Computed values

compound & symmetry & case & method & transition level above valence band (+1/0) [eV] & transition level below conduction band (+1/0) [eV] \\
\hline
Cu$_2$ZnSnSeS$_3$ & #1 & aluminum on the zinc site (AlZn) & HSE06 hybrid DFT & 1.14 & 0.01 \\